crystal	symmetry	system	method	calculated band gap [eV]	measured
C₄HfV₃	Pmm2	-	HSE06	0.00	-
Cd₃Mg₂Se₃Te₃Zn	Cm	-	HSE06	1.52	-
ordered AlP₀.₅Sb₀.₅	C2/m	lattice fixed to that of Ga₂PSb	HSE06	0.00	-
Cs₂O₅SSe	P1	-	HSE06	5.07	-
K4SSe	C2/m	-	HSE06	2.54	-
SnTe (tin telluride)	P3m1	-	HSE06	0.00	SnTe (Fm-3m): band gap 0.18 eV
S₄SnTe	P2/m	-	HSE06+D3(BJ)	1.16	-
Cl₂IPZn₃	Pm	-	PBEsol	1.71	-